amorphous Hf2La2O7 on Si | DFT-r2SCAN (remark: a learned potential made the glass; this method failed its lab check) | ρ (insulator) 7.391 g/cc | electronic dielectric constant of the gate insulator 4.081
amorphous B0.7La0.3O1.5 on monolayer WSe2 | DFT-r2SCAN (remark: a learned potential made the glass; this method failed its lab check) | ρ (insulator) 3.626 g/cc | electronic dielectric constant of the gate insulator 2.807
a-Mg0.6Lu0.4O1.2 deposited on 4H-SiC | DFT-r2SCAN (remark: a learned potential made the glass) | ρ (insulator) 6.086 g/cc | electronic dielectric constant of the gate insulator 3.256
a-Hf0.8Zr0.2O2 deposited on 4H-SiC | DFT-r2SCAN (remark: a learned potential made the glass) | ρ (insulator) 8.292 g/cc | electronic dielectric constant of the gate insulator 4.254
a-Ga2O3 deposited on Si | DFT-r2SCAN (remark: a learned potential made the glass; this method failed its lab check) | ρ (insulator) 4.987 g/cc | electronic dielectric constant of the gate insulator 3.396
a-Ga0.9In0.1O1.5 deposited on 4H-SiC | DFT-r2SCAN (remark: a learned potential made the glass) | ρ (insulator) 5.225 g/cc | electronic dielectric constant of the gate insulator 3.548
a-Ga0.6Zr0.4O1.7 deposited on Si3Ge | DFT-r2SCAN (remark: a learned potential made the glass; this method failed its lab check) | ρ (insulator) 5.076 g/cc | electronic dielectric constant of the gate insulator 3.842
amorphous Hf0.8Pr0.2O1.63N0.18 on AlGaAs2 | DFT-r2SCAN (remark: a learned potential made the glass; this method failed its lab check) | ρ (insulator) 8.453 g/cc | electronic dielectric constant of the gate insulator 4.344